Crystal & System & Method & Remark & Mean static electronic polarizability [Å³] \\
\hline
gaseous IrCp(CO)(CNMe) & name: carbonyl(cyclopentadienyl)(methyl isocyanide)iridium & ωB97M-V without VV10//ωB97X-D3(BJ) & not checked against measurements & 21.1 \\
gaseous HfCpMe2 & name: (cyclopentadienyl)dimethylhafnium & ωB97M-V without VV10//ωB97X-D3(BJ) & not checked against measurements & 18.6 \\
gaseous ZnMe(OEt) & name: ethoxo(methyl)zinc & ωB97M-V without VV10//ωB97X-D3(BJ) & not checked against measurements & 10.1 \\
gaseous W(C6H6) & name: (benzene)tungsten & ωB97M-V without VV10//ωB97X-D3(BJ) & not checked against measurements; a ground state's spin is unsure & 21.4 \\
gaseous RhCp(CO)(NMe3) & name: carbonyl(cyclopentadienyl)(trimethylamine)rhodium & ωB97M-V without VV10//ωB97X-D3(BJ) & not checked against measurements & 22.2 \\
gaseous AlCl2(AsH3) & name: (arsine)dichloroaluminium & ωB97M-V without VV10//ωB97X-D3(BJ) & not checked against measurements & 14.8 \\
gaseous MoCl3(OMe) & name: trichloro(methoxo)molybdenum & ωB97M-V without VV10//ωB97X-D3(BJ) & not checked against measurements & 15.5 \\
gaseous MoH2Cl2 & name: dichlorodihydridomolybdenum & ωB97M-V without VV10//ωB97X-D3(BJ) & not checked against measurements & 11.0 \\
gaseous AlCl(NiPr2) & name: chloro(diisopropylamido)aluminium & ωB97M-V without VV10//ωB97X-D3(BJ) & not checked against measurements & 19.3 \\
gaseous MoO2Br & name: bromodioxomolybdenum & ωB97M-V without VV10//ωB97X-D3(BJ) & not checked against measurements & 9.72 \\
gaseous SnO2 & name: tin dioxide & ωB97M-V without VV10//ωB97X-D3(BJ) & not checked against measurements & 6.15 \\
gaseous SnCl2(NMe3) & name: dichloro(trimethylamine)tin & ωB97M-V without VV10//ωB97X-D3(BJ) & not checked against measurements & 17.7 \\
gaseous Ni(MeCp)2 & name: bis(methylcyclopentadienyl)nickel & ωB97M-V without VV10//ωB97X-D3(BJ) & not checked against measurements & 22.8 \\
gaseous MoH(CO)5 & name: pentacarbonylhydridomolybdenum & ωB97M-V without VV10//ωB97X-D3(BJ) & not checked against measurements & 18.8 \\
gaseous MoO2FCl & name: chlorofluorodioxomolybdenum & ωB97M-V without VV10//ωB97X-D3(BJ) & not checked against measurements & 8.37 \\
gaseous BMe(NMe3) & name: methyl(trimethylamine)boron & ωB97M-V without VV10//ωB97X-D3(BJ) & not checked against measurements & 14.0 \\
gaseous YH & name: yttrium monohydride & ωB97M-V without VV10//ωB97X-D3(BJ) & not checked against measurements & 18.7 \\
gaseous AlCl2(NHtBu) & name: (tert-butylamido)dichloroaluminium & ωB97M-V without VV10//ωB97X-D3(BJ) & not checked against measurements & 16.2 \\
gaseous BMe(NH2) & name: amido(methyl)boron & ωB97M-V without VV10//ωB97X-D3(BJ) & not checked against measurements & 6.56 \\
gaseous Ru(allyl)Br & name: (allyl)bromoruthenium & ωB97M-V without VV10//ωB97X-D3(BJ) & not checked against measurements & 14.3 \\
gaseous SiMe3(OAc) & name: (acetato)trimethylsilane & ωB97M-V without VV10//ωB97X-D3(BJ) & not checked against measurements & 13.8 \\
gaseous SnHI2 & name: hydridodiiodotin & ωB97M-V without VV10//ωB97X-D3(BJ) & not checked against measurements & 17.6 \\
gaseous GeMe3(OiPr) & name: isopropoxytrimethylgermane & ωB97M-V without VV10//ωB97X-D3(BJ) & not checked against measurements & 16.4 \\
gaseous Ta(NtBu)F & name: (tert-butylimido)fluorotantalum & ωB97M-V without VV10//ωB97X-D3(BJ) & not checked against measurements; spin-contaminated & 18.4 \\